* trigonal BaGaSnH in P3m1, K incorporated on the Ba sublattice (K_Ba), at the chemical potentials of the host's decomposition phases: r2SCAN with HSE06 band edges formation energy (EF = Eg/2) 0.54 eV
* AgCd2GaSe4 in I-42m, Li on Cd's site, in the growth that favours it most: r2SCAN+rVV10 with HSE06 band edges formation energy (EF = Eg/2) 0.31 eV
* Er2MgSe4 spinel, Cr incorporated on the Mg sublattice (Cr_Mg), growth conditions giving the lowest defect formation energy: r2SCAN+rVV10 with HSE06 band edges formation energy (EF = Eg/2) 0.92 eV
* PbFCl-type NdOCl, O interstitial (O_i), growth conditions giving the lowest defect formation energy: r2SCAN with HSE06 band edges formation energy (EF = Eg/2) 2.63 eV
* Tl2SiS3 in P-1, Tl on S's site, site 2i at 0.13 0.51 0.23, in the growth that favours it most: r2SCAN+rVV10 with HSE06 band edges (remark: further charges may be stable) formation energy (EF = Eg/2) 1.35 eV
* orthorhombic CdGeAsP in I212121, O incorporated on the P sublattice (O_P), growth conditions giving the lowest defect formation energy: r2SCAN with HSE06 band edges formation energy (EF = Eg/2) 1.90 eV
* wurtzite MgSe in P63mc, Al incorporated on the Mg sublattice (Al_Mg), growth conditions giving the lowest defect formation energy: r2SCAN+rVV10 with HSE06 band edges (remark: further charges may be stable) formation energy (EF = Eg/2) -0.28 eV
* rhombohedral SbSiTe3 in R-3, Se incorporated on the Te sublattice (Se_Te), growth conditions giving the lowest defect formation energy: r2SCAN+rVV10 with HSE06 band edges formation energy (EF = Eg/2) 0.17 eV
* yavapaiite-type BaHf(PO4)2, O vacancy (V_O), 4i site, fractional coordinates 0.31, 0, 0.9, growth regime where this defect forms most readily: r2SCAN with HSE06 band edges (remark: further charges may be stable; From another starting structure this defect rearranged the whole cell, so a lower form exists, its energies are upper limits, and its levels may be wrong) formation energy (EF = Eg/2) 1.00 eV
* tetragonal AgCd2AlO4 in I-42m, Ag antisite on the Cd site (Ag_Cd), at the chemical potentials of the host's decomposition phases: r2SCAN with HSE06 band edges (remark: further charges may be stable) formation energy (EF = Eg/2) 1.44 eV
* Zn5Se4S in R3m, S on Zn's site, site 3a at 0 0 0.6, in the growth that favours it most: r2SCAN with HSE06 band edges formation energy (EF = Eg/2) 2.40 eV
* monoclinic Cu10Te4S13 in Cm, P incorporated on the S sublattice (P_S), 2a position (0.74, 0, 0.77), optimal growth conditions for forming this defect: r2SCAN with HSE06 band edges (remark: further charges may be stable) formation energy (EF = Eg/2) 2.30 eV